Q: What does DFT-LDA give for polar orthorhombic ZrO2 (space group Pca2_1) with 6.25% of the cations replaced by Ga and 6.25% by Nb (stress-free, one quasi-random Zr28Ga2Nb2O64 cell, uniform polarization reversal with oxygen crossing the cation planes, through Pbcm) (remark: the same calculation in r2SCAN+rVV10 missed its lab check; real films switch at far lower fields)?
A: The ideal coercive field from the steepest point of the switching energy profile, forward is 13.3 MV/cm and the intrinsic coercive field for backward switching, from the steepest slope of the energy path is 11.8 MV/cm.

Task: estimate the r²SCAN+rVV10 result for polar orthorhombic (Pca21) Hf0.5Zr0.5O2 with La on 6.25% of the cation sites, Y on 6.25% of the cation sites and compensating vacancies on 3.12% of the O sites (stress-free, one quasi-random Hf14Zr14La2Y2O62 cell, uniform polarization reversal with oxygen crossing the cation planes, through Pbcm) (remark: this method missed its lab check; real films switch at far lower fields).
Answer: ideal coercive field from the steepest point of the switching energy profile, forward 17.3 MV/cm and intrinsic coercive field for backward switching, from the steepest slope of the energy path 30.4 MV/cm

Q: What does DFT-LDA give for Hf0.5Zr0.5O2:Ti (Pca2₁, Ti on 6.25% of cation sites) ((111) film at -2% biaxial strain, one quasi-random Hf15Zr15Ti2O64 cell, uniform polarization reversal with the polar and spacer layers swapping roles) (remark: the same calculation in r2SCAN+rVV10 missed its lab check; real films switch at far lower fields)?
A: The ideal coercive field from the steepest point of the switching energy profile, forward is 11.8 MV/cm and the intrinsic coercive field for backward switching, from the steepest slope of the energy path is 11.7 MV/cm.

Task: estimate the r2SCAN meta-GGA result for polar orthorhombic (Pca21) Hf0.5Zr0.5O2 with Y on 3.12% of the cation sites, Ga on 3.12% of the cation sites and compensating vacancies on 1.56% of the O sites (stress-free, one quasi-random Hf15Zr15YGaO63 cell, uniform polarization reversal with oxygen crossing the cation planes, through Pbcm) (remark: the same calculation in r2SCAN+rVV10 missed its lab check; real films switch at far lower fields).
Answer: ideal coercive field from the steepest point of the switching energy profile, forward 15.7 MV/cm and intrinsic coercive field for backward switching, from the steepest slope of the energy path 15.5 MV/cm

Q: What does DFT-LDA give for Lu-doped wurtzite AlN with Lu on 8.33% of cation sites ((0001) film at -1% biaxial strain, one quasi-random Al44Lu4N48 cell, uniform polarization reversal through the layered hexagonal structure) (remark: the same calculation in r2SCAN+rVV10 missed its lab check; real films switch at far lower fields)?
A: The ideal coercive field from the steepest point of the switching energy profile, forward is 38.1 MV/cm and the intrinsic coercive field for backward switching, from the steepest slope of the energy path is 38.1 MV/cm.

Q: What does DFT-LDA give for wurtzite AlN with La on 25% of the cation sites (stress-free, one quasi-random Al36La12N48 cell, uniform polarization reversal through the layered hexagonal structure) (remark: the same calculation in r2SCAN+rVV10 missed its lab check; real films switch at far lower fields)?
A: The ideal coercive field from the steepest point of the switching energy profile, forward is 36.0 MV/cm and the intrinsic coercive field for backward switching, from the steepest slope of the energy path is 36.0 MV/cm.

Task: estimate the DFT-LDA result for Sc-doped wurtzite AlN with Sc on 8.33% of cation sites (stress-free, one quasi-random Al44Sc4N48 cell, uniform polarization reversal through the layered hexagonal structure) (remark: the same calculation in r2SCAN+rVV10 missed its lab check; real films switch at far lower fields).
Answer: ideal coercive field from the steepest point of the switching energy profile, forward 22.3 MV/cm and intrinsic coercive field for backward switching, from the steepest slope of the energy path 22.3 MV/cm

Q: What does DFT-LDA give for the polar o-phase of ZrO2 (Pca2_1) with Sn substituting 6.25% of the cations and 1.56% of the O sites left vacant without charge compensation (stress-free, one quasi-random Zr30Sn2O63 cell, uniform polarization reversal with the polar and spacer layers swapping roles) (remark: the same calculation in r2SCAN+rVV10 missed its lab check; real films switch at far lower fields)?
A: The ideal coercive field from the steepest point of the switching energy profile, forward is 8.8 MV/cm and the intrinsic coercive field for backward switching, from the steepest slope of the energy path is 6.5 MV/cm.

Task: estimate the DFT-LDA result for polar orthorhombic (Pca21) HfO2 with Ga on 12.5% of the cation sites and Ta on 12.5% of the cation sites (stress-free, one quasi-random Hf24Ga4Ta4O64 cell, uniform polarization reversal with the polar and spacer layers swapping roles) (remark: the same calculation in r2SCAN+rVV10 missed its lab check; real films switch at far lower fields).
Answer: ideal coercive field from the steepest point of the switching energy profile, forward 11.6 MV/cm and intrinsic coercive field for backward switching, from the steepest slope of the energy path 10.3 MV/cm

Task: estimate the GGA-PBEsol result for polar orthorhombic (Pca21) HfO2 with Sc on 3.12% of the cation sites and Nb on 3.12% of the cation sites (stress-free, one quasi-random Hf30ScNbO64 cell, uniform polarization reversal through the tetragonal structure) (remark: the same calculation in r2SCAN+rVV10 missed its lab check; real films switch at far lower fields).
Answer: ideal coercive field from the steepest point of the switching energy profile, forward 17.6 MV/cm and intrinsic coercive field for backward switching, from the steepest slope of the energy path 17.4 MV/cm

Q: What does r2SCAN meta-GGA give for polar orthorhombic (Pca21) Hf0.5Zr0.5O2 with Sc on 6.25% of the cation sites and compensating vacancies on 1.56% of the O sites (stress-free, one quasi-random Hf15Zr15Sc2O63 cell, uniform polarization reversal through the tetragonal structure) (remark: the same calculation in r2SCAN+rVV10 missed its lab check; real films switch at far lower fields)?
A: The ideal coercive field from the steepest point of the switching energy profile, forward is 11.6 MV/cm and the intrinsic coercive field for backward switching, from the steepest slope of the energy path is 10.9 MV/cm.

Task: estimate the DFT-LDA result for Hf0.5Zr0.5O2 (polar orthorhombic Pca2₁) doped with Mg on 3.12% of the cation sublattice and charge-balanced by vacancies on 1.56% of O sites ((001) film at -1% biaxial strain, one quasi-random Zr16Hf15MgO63 cell, uniform polarization reversal with the polar and spacer layers swapping roles) (remark: the same calculation in r2SCAN+rVV10 missed its lab check; real films switch at far lower fields).
Answer: ideal coercive field from the steepest point of the switching energy profile, forward 10.6 MV/cm and intrinsic coercive field for backward switching, from the steepest slope of the energy path 9.5 MV/cm

Q: What does DFT-LDA give for Hf0.5Zr0.5O2:Sn (Pca2₁, Sn on 12.5% of cation sites) (stress-free, one quasi-random Hf14Zr14Sn4O64 cell, uniform polarization reversal through the tetragonal structure) (remark: the same calculation in r2SCAN+rVV10 missed its lab check; the tetragonal structure is no minimum here, so the path may pass by others; real films switch at far lower fields)?
A: The ideal coercive field from the steepest point of the switching energy profile, forward is 12.5 MV/cm and the intrinsic coercive field for backward switching, from the steepest slope of the energy path is 12.0 MV/cm.

Q: What does r²SCAN+rVV10 give for wurtzite AlN with Y on 25% of the cation sites, with the dopants filling whole columns along c (stress-free, Al36Y12N48 cell, uniform polarization reversal through the layered hexagonal structure) (remark: this method missed its lab check; real films switch at far lower fields)?
A: The ideal coercive field from the steepest point of the switching energy profile, forward is 32.5 MV/cm and the intrinsic coercive field for backward switching, from the steepest slope of the energy path is 32.5 MV/cm.

Q: What does GGA-PBEsol give for ZrO2 (polar orthorhombic Pca2₁) doped with In on 12.5% of the cation sublattice and charge-balanced by vacancies on 3.12% of O sites (stress-free, one quasi-random Zr28In4O62 cell, uniform polarization reversal with oxygen crossing the cation planes, through Pbcm) (remark: the same calculation in r2SCAN+rVV10 missed its lab check; real films switch at far lower fields)?
A: The ideal coercive field from the steepest point of the switching energy profile, forward is 14.0 MV/cm and the intrinsic coercive field for backward switching, from the steepest slope of the energy path is 14.0 MV/cm.

Q: What does DFT-LDA give for Hf0.5Zr0.5O2 (polar orthorhombic Pca2₁) doped with Gd on 6.25% of the cation sublattice and charge-balanced by vacancies on 1.56% of O sites ((001) film at +1% biaxial strain, one quasi-random Hf15Zr15Gd2O63 cell, uniform polarization reversal with oxygen crossing the cation planes, through Pbcm) (remark: the same calculation in r2SCAN+rVV10 missed its lab check; real films switch at far lower fields)?
A: The ideal coercive field from the steepest point of the switching energy profile, forward is 17.0 MV/cm and the intrinsic coercive field for backward switching, from the steepest slope of the energy path is 16.3 MV/cm.

Q: What does r2SCAN meta-GGA give for ZrO2:Ce (Pca2₁, Ce on 6.25% of cation sites) ((001) film at -1% biaxial strain, one quasi-random Zr30Ce2O64 cell, uniform polarization reversal with oxygen crossing the cation planes, through Pbcm) (remark: the same calculation in r2SCAN+rVV10 missed its lab check; real films switch at far lower fields)?
A: The ideal coercive field from the steepest point of the switching energy profile, forward is 14.8 MV/cm and the intrinsic coercive field for backward switching, from the steepest slope of the energy path is 14.8 MV/cm.

Q: What does DFT-LDA give for polar orthorhombic (Pca21) ZrO2 with Al on 12.5% of the cation sites, Ti on 6.25% of the cation sites and compensating vacancies on 3.12% of the O sites (stress-free, one quasi-random Zr26Al4Ti2O62 cell, uniform polarization reversal with the polar and spacer layers swapping roles) (remark: the same calculation in r2SCAN+rVV10 missed its lab check; real films switch at far lower fields)?
A: The ideal coercive field from the steepest point of the switching energy profile, forward is 6.4 MV/cm and the intrinsic coercive field for backward switching, from the steepest slope of the energy path is 5.7 MV/cm.

Task: estimate the GGA-PBEsol result for wurtzite-structure ZnO containing 16.7 at.% lithium and 16.7 at.% boron relative to total cations (stress-free, one quasi-random Zn32Li8B8O48 cell, uniform polarization reversal through the layered hexagonal structure) (remark: the same calculation in r2SCAN+rVV10 missed its lab check; real films switch at far lower fields).
Answer: ideal coercive field from the steepest point of the switching energy profile, forward 20.8 MV/cm and intrinsic coercive field for backward switching, from the steepest slope of the energy path 28.5 MV/cm

Q: What does r²SCAN+rVV10 give for ZrO2 (polar orthorhombic Pca2₁) doped with Sr on 3.12% of the cation sublattice and charge-balanced by vacancies on 1.56% of O sites ((001) film at +3% biaxial strain, one quasi-random Zr31SrO63 cell, uniform polarization reversal with oxygen crossing the cation planes, through Pbcm) (remark: this method missed its lab check; real films switch at far lower fields)?
A: The ideal coercive field from the steepest point of the switching energy profile, forward is 14.1 MV/cm and the intrinsic coercive field for backward switching, from the steepest slope of the energy path is 14.0 MV/cm.

Task: estimate the r2SCAN meta-GGA result for polar orthorhombic (Pca21) HfO2 with Ce on 6.25% of the cation sites (stress-free, one quasi-random Hf30Ce2O64 cell, uniform polarization reversal with the polar and spacer layers swapping roles) (remark: the same calculation in r2SCAN+rVV10 missed its lab check; another path to the same state is lower; real films switch at far lower fields).
Answer: ideal coercive field from the steepest point of the switching energy profile, forward 14.3 MV/cm and intrinsic coercive field for backward switching, from the steepest slope of the energy path 14.3 MV/cm

Q: What does GGA-PBEsol give for polar orthorhombic (Pca21) ZrO2 with Gd on 3.12% of the cation sites, Sc on 3.12% of the cation sites and compensating vacancies on 1.56% of the O sites (stress-free, one quasi-random Zr30GdScO63 cell, uniform polarization reversal with oxygen crossing the cation planes, through Pbcm) (remark: the same calculation in r2SCAN+rVV10 missed its lab check; real films switch at far lower fields)?
A: The ideal coercive field from the steepest point of the switching energy profile, forward is 15.2 MV/cm and the intrinsic coercive field for backward switching, from the steepest slope of the energy path is 14.7 MV/cm.

Q: What does r²SCAN+rVV10 give for polar orthorhombic Hf0.5Zr0.5O2 (space group Pca2_1) with 12.5% of the cations replaced by Sc and 12.5% by Nb (stress-free, one quasi-random Hf12Zr12Sc4Nb4O64 cell, uniform polarization reversal through the tetragonal structure) (remark: this method missed its lab check; real films switch at far lower fields)?
A: The ideal coercive field from the steepest point of the switching energy profile, forward is 11.9 MV/cm and the intrinsic coercive field for backward switching, from the steepest slope of the energy path is 12.8 MV/cm.

Task: estimate the r2SCAN meta-GGA result for charge-compensated Y/Gd co-doped polar orthorhombic HfO2 (Pca2_1) with Y on 3.12% and Gd on 3.12% of cation sites and vacancies on 1.56% of O sites (stress-free, one quasi-random Hf30YGdO63 cell, uniform polarization reversal through the tetragonal structure) (remark: the same calculation in r2SCAN+rVV10 missed its lab check; the tetragonal structure is distorted; real films switch at far lower fields).
Answer: ideal coercive field from the steepest point of the switching energy profile, forward 15.6 MV/cm and intrinsic coercive field for backward switching, from the steepest slope of the energy path 11.8 MV/cm